Within r2SCAN meta-GGA, an O atom (bonded to 2 In and 1 Zn; 3.86 Å from the defect) at interstitial H (charge -1; as a hydroxyl; nearest metals Zn at 2.5 Å, Zn at 2.6 Å, In at 2.6 Å, In at 2.8 Å and Ga at 2.9 Å) in InGaZnO4 in the amorphous phase (remark: such values missed their lab check; a learned potential made the glass; metals trap two of the electrons, and in HSE06 such forms are almost never as stable as charge +1; includes a lasting rearrangement of the glass; the sign means little, as η is near 1) is found to have a ¹⁷O quadrupole coupling C_Q (eQV_zz/h) of 4.79 MHz and a quadrupolar asymmetry parameter ηQ of 0.90.

the reaction B2* → 2 B* on Ni-terminated δ-Ni2Si(100) (axes b < a < c) was studied in harmonic transition-state theory on rev-vdW-DF2 (remark: this method missed its lab check on barriers; the saddle has no imaginary mode on a rigid slab; the surface itself rearranges; a lower minimum than the products' lies just after the saddle), where its log10 kb (s⁻¹ per site, unit coverages) at 300 °C equals 11.6.

the bond scission step CH3C(CH2)(CH3)N* → CH3C(CH2)CH3* + N* on the Mo/N-terminated (001) facet of β-Mo2N was studied in harmonic transition-state theory on RPBE//rev-vdW-DF2, where its log10(kf/s⁻¹) at 200 °C equals 6.4, its log10(kf/s⁻¹) at 300 °C equals 7.8, its log10(kf/s⁻¹) at 400 °C equals 8.7 and its log10 kb (s⁻¹ per site, unit coverages) at 300 °C equals 4.2.

Within r2SCAN with semicore states, a Ga atom (bonded to 5 O at 1.86 to 2.09 Å) in non-crystalline In–Ga–Zn oxide with [In]:[Ga]:[Zn] = 5:1:3 (defect-free quenched configuration #3) (remark: such values missed their lab check; a learned potential made the glass) is found to have a NQCC C_Q for Ga-71 of -27.2 MHz.

Within CCSD(T)//ωB97X-D3(BJ), the reaction Pd(OH)2(g) + e⁻ → Pd(OH)(g) + OH⁻(g) (remark: not checked against measurements) is found to have a thermochemical onset at 0 K of 0.72 eV.

the Rh(CH2CHCH2)(CO)2* + H* → Rh(CO)2* + CH3CHCH2* step on the (211) surface of Rh was studied in optB88-vdW//rev-vdW-DF2 (remark: this method puts whole depositions too far uphill), where its reaction energy for separately adsorbed reactants and products equals 0.02 eV.

Within rev-vdW-DF2, the reaction CoCp(CO)2* → Co(CO)2* + (Cp)* on Si-terminated CoSi2(111) (remark: DFT didn't follow the whole path) is found to have a breaking Co-C bond distance at the TS of 2.05 angstrom, a ν_imag of the transition state (magnitude, slab frozen) of 73 cm^-1, a Bader charge on the adsorbate in the transition state (net) of -0.75 e and a ZPE(TS) − ZPE(reactant state) of -0.10 eV.

Within HSE06 hybrid DFT, a carbon interstitial defect in α-quartz silica (charge -1, spin 1/2, about C1 symmetry, nucleus: O with 2 Si at 1.61 to 1.63 Å, 2.87 Å from the atom with the most spin, the higher in isotropic coupling's size of 2 such) is found to have a Fermi contact hyperfine coupling a_iso of ¹⁷O of -6.07 MHz, an A_dip(¹⁷O) (A∥ = A_iso + 2A_dip) of -3.21 MHz, an oxygen-17 quadrupole coupling constant (QCC) of -5.04 MHz, an electric field gradient asymmetry parameter of 0.27, an integrated spin magnetization in the atom's Voronoi volume of 0.020 electrons and a l = 0 projected spin population in the atom's PAW sphere of 0.001 electrons.

a neutral Be atom interacting with a neutral Ga atom in vacuum (lowest electronic state identified) was studied in scalar-relativistic r2SCAN, where its splitting between the two lowest-energy electron configurations found (R = 0.6 Å) equals 0.60 eV, its splitting between the two lowest-energy electron configurations found (R = 0.7 Å) equals 0.09 eV, its splitting between the two lowest-energy electron configurations found (R = 0.8 Å) equals 0.32 eV, its splitting between the two lowest-energy electron configurations found (R = 0.9 Å) equals 0.47 eV, its splitting between the two lowest-energy electron configurations found (R = 1 Å) equals 0.65 eV and its splitting between the two lowest-energy electron configurations found (R = 1.1 Å) equals 0.87 eV.

Within optB88-vdW//rev-vdW-DF2, the dissociation of adsorbed CH3CH2OH into adsorbed CH3CH2O and H on Ru(0001) with 1.9 preadsorbed Cp ligands per nm² (in-plane cell area 1.59 nm²) (remark: not checked against measurements) is found to have a reaction energy for separately adsorbed reactants and products of -0.65 eV.

Within scalar-relativistic MP2, a neutral Fe atom interacting with a neutral Te atom in vacuum (lowest-lying state found, unrestricted orbitals) (remark: less sure, as one determinant describes the pair poorly; unlike r2SCAN's) is found to have a 2M_S at R = 1.1 Å of 0.00 and a 2M_S at R = 1.2 Å of 0.00.

Phenylphosphonic acid adsorbed on bare Mo(110) slab (1.12 nm² surface unit cell, gas-phase pressure of 10 Pa) was studied in transition-state theory on rev-vdW-DF2//r2SCAN+rVV10 (remark: this method missed its lab check on desorption), where its log10 of the equilibrium fractional coverage by the intact molecule at 250 °C, ignoring reactions equals 0.0.

a substitutional H on an O site in amorphous gallium zinc oxide (Ga/Zn = 1/1) (Fermi level at the conduction-band minimum, relative to ½O2 and ½H2) was studied in DD-PBE0 (remark: a learned potential made the glass; not checked against measurements), where its formation energy standard deviation among defect sites, charge +1 equals 0.39 eV.

Within transition-state theory on r2SCAN+rVV10, the reaction SiHCl3(g) → SiCl3* + H* (dissociative adsorption) at the two atoms of one dimer (bare Si and bare Si) on adsorbate-free Si(001)-(2×1) (A = 2.36 nm² per surface cell) (remark: this method missed its lab check on barriers) is found to have a log10 of the reaction rate per free site in s⁻¹ from the gas at 1 Torr and 400 °C of 1.3, a log10 of the reaction rate per free site in s⁻¹ from the gas at 1 Torr and 600 °C of 1.4, a log10 of the reaction rate per free site in s⁻¹ from the gas at 1 Torr and 800 °C of 1.5, a log10 of the reaction rate per free site in s⁻¹ from the gas at 1 Torr and 1000 °C of 1.5, a log10 of the rate coefficient in s⁻¹ for crossing the barrier out of the adsorbed state at 400 °C of 9.7 and a log10 of the rate coefficient in s⁻¹ for crossing the barrier out of the adsorbed state at 600 °C of 10.3.

The reaction Si-C + H2 → Si-H + H-C of one molecule with one Si-C bond in amorphous SiOCN with 11% H (modelled as Si40O40N18C10H14) (at one 1.84 Å bond picked as typical, with the attacked Si bonded to 1 O, 2 N and 1 C, and the leaving C to 2 H and 2 Si at angles of 106°, 113° and 114° to the bond) was studied in r2SCAN+rVV10 (remark: this method missed its lab check on reaction energies; the glass is a bond-switching model), where its reaction energy ΔE referenced to the isolated molecule and the bare glass, negative if favorable equals 1.63 eV.

Molybdenum replacing aluminum in wurtzite aluminum nitride (1 × 10^20 defects per cm^3, each with charge +1 and 2 unpaired electrons, no phonon scattering by free carriers) was studied in HSE06 (partly with r2SCAN force constants) + T-matrix and Boltzmann transport (remark: the same calculation in r2SCAN missed its lab check on dopants that give free carriers; the defect's scattering is probably a little low; leaves out scattering by the defect's spin or reorientation), where its in-plane (⊥ c) lattice thermal conductivity at 300 K equals 134 W m-1 K-1 and its κph(300 K) along c equals 130 W m-1 K-1.

Within ωB97M-V//ωB97X-D3(BJ), the gas-phase dissociative electron attachment e⁻ + InH(NEtMe) → InH⁻ + NEtMe (remark: not checked against measurements) is found to have a thermochemical onset at 0 K of 0.78 eV.

Within GGA-PBEsol, the band of the bend of OH bonded to two Hf (mixed with the antisymmetric Hf-O stretch of O bonded to three Hf; the 3rd highest in wavenumber of 5 such; one mode per cell) at the reacting site after the step O-HfCl3* + H2O → O-HfCl2(OH)* + HCl (earlier: HfCl4 binds at O-H and loses Cl as HCl) on hydroxylated monoclinic HfO2(-111) with terminal and bridging OH densities of 2.3 and 2.3 nm⁻² respectively (in-plane cell area of 1.3 nm²) (remark: such values missed their lab check in r2SCAN+rVV10; the product may have lower forms) is found to have a ν̃_harm of 657 cm^-1.

Within r2SCAN meta-GGA, wurtzite-type AlN with lutetium substituted on 8.33% of the cation sites ((0001) film, +1% epitaxial strain, one Al44Lu4N48 SQS supercell) (remark: the same calculation in r2SCAN+rVV10 missed its lab check) is found to have a thickness coupling coefficient kt² of 11.2 %.

Within transition-state theory on r2SCAN+rVV10, the reaction [C4H9S]* + MoO2Br2 → Br* + [C4H9S]MoO2Br at a full inhibitor layer of butanethiol (bound by BuSH → C4H9S* + ½ H2; 5.6 per nm²) on bare TiN(100) (1.78 nm² cell, gas at 10 Pa) (remark: not checked against measurements; from a constrained structure, not a true saddle; the reference layer relaxed to a lower form; the top may be a constrained point on the way into the layer; with estimated vibrations) is found to have a log10 A (s⁻¹), reaction from the adsorbed state, 400 °C of 12.6 and a log10 of the first-order rate constant for reaction of the adsorbed species, in s⁻¹, at 400 °C of -1.9.

Within rev-vdW-DF2, Cu(cyclo[CH2CH2CHCHCH2CHCHCH]) adsorbed on Cu(111) (remark: this method missed its lab check) is found to have a formation energy relative to Cu(s), CH4(g) and H2(g) of 8.50 eV.

A nitrogen-on-gallium antisite in hexagonal gallium nitride (charge +1, C3v symmetry, local vibrational mode: the 4th highest of 5, in a phonon gap) was studied in r2SCAN meta-GGA (remark: its lab check passed, but had no case like this), where its Δω_harm (¹⁴N → ¹⁵N at the defect N) equals -5.0 cm^-1 and its harmonic wavenumber shift on replacing a nearby ¹⁴N with ¹⁵N equals -4.7 cm^-1.

gaseous WFCl2⁻ (quintet, anion of: dichlorofluorotungsten) was studied in B2GP-PLYP-D3(BJ)//ωB97X-D3(BJ) (remark: the singlet is spin-contaminated, so the true gap may differ much; a ground state's spin is unsure), where its ΔE(quintet → singlet) excluding zero-point energy equals 0.41 eV.

Within RPBE, Si dangling bond with two Si and one O back bonds near the interface of Si(001) with a HfO2/SiO2 stack (0.6 Å into the Si from interface 1, the upper (001) face of Si against SiO2, total charge 0, reaction: Si-H → H in one of that atom's back bonds) (remark: one path at one site in one model; the end is hardly a minimum; the same calculation in HSE06 missed its lab check) is found to have an activation energy of the reverse reaction of 0.00 eV and an EFS − EIS of 1.99 eV.